Computed values

According to PBE, a sheet of SnGeS2TeSe (+3% uniaxial strain in its plane, at right angles to a shortest lattice vector) has a transverse strain in the plane of -0.893 %.